crystal, symmetry, case, theory, remark, result
hexagonal Cu3Sn, "P6_3/mmc, hexagonal", "(0001) surface, t_film = 6.4 Å", WC, -, density of states N(E) averaged over approximately EF ± 0.2 eV 0.401 states/eV per atom
cubic CoCu2, "Fm-3m, cubic", "(111) surface, t_film = 9.6 Å", GGA-PBE, "doubtful: the cells may differ in a second way, such as a distortion that only some of them made, so their differences needn't come from the stated change", density of states N(E) averaged over approximately EF ± 0.2 eV 1.317 states/eV per atom; spin polarisation of the electronic states near the Fermi level -72.77 %; maximum site-projected spin moment 1.846 Bohr magnetons
monoclinic IrPt2Pd2Ni3Si4, "Pm, monoclinic", -, GGA-PBE, -, density 11.20 g/cm³; mean NN distance 2.349 angstrom; cell parameter a 5.991 angstrom; length of lattice vector b 3.741 angstrom; unit-cell parameter c 7.170 angstrom; β (conventional cell) 90.89 degrees
monoclinic HfScW2VMo, "Cm, monoclinic", -, SCAN, doubtful: it includes the strain energy of another functional's geometry, ΔEf 0.0 eV per atom